PET-OMat-S (machine-learned potential) predicts that TaNiSi2 (space group Pmn21) has a G_VRH of 52.06 GPa, a VRH Young's modulus of 142.4 GPa, a Poisson's ratio (Voigt–Reuss–Hill average) of 0.367, a vL (polycrystal) of 5.204 km s⁻¹, a vt (polycrystal) of 2.384 km s⁻¹ and a Debye temperature from elastic wave velocities of 336.7 K.

PET-OMat-S (machine-learned potential) predicts that ZrTaNbN3 (space group Imm2) (remark: without LO-TO splitting) has a highest Γ-point phonon frequency of 560 cm-1.

PBE predicts that Sn3SSe2 (space group Immm) (on the lattice of Pb3SSe2) has a calculated energy gap of 0.00 eV.

PBE predicts that high-temperature clinoenstatite (MgSiO3) (+1% [100] uniaxial strain) has a total (electronic + ionic) dielectric constant of 7.0. Experimentally, unstrained MgSiO3 (phase not stated) has a static permittivity of 6 (ceramic, at 1 MHz).

PBE gives Rb2Na2Se3S3 (space group Cm) a ΔHf of -0.69 eV/atom.

MACE-MPA-0 (machine-learned potential) predicts that Tl2ClI (space group R-3m) (on the lattice of K2ClI) (remark: without LO-TO splitting) has a highest Γ-point phonon frequency of 114 cm-1.

r2SCAN gives a nanosheet of In3GaSe3S (remark: doubtful) a VBM depth below vacuum of 6.22 eV.

PBE gives cubic perovskite CsCdCl3 ((001)-plane biaxial strain: +3%, cell clamped out of plane) a strain energy of 10.62 meV atom⁻¹ and a mean in-plane stress (negative in compression) of 1.722 GPa.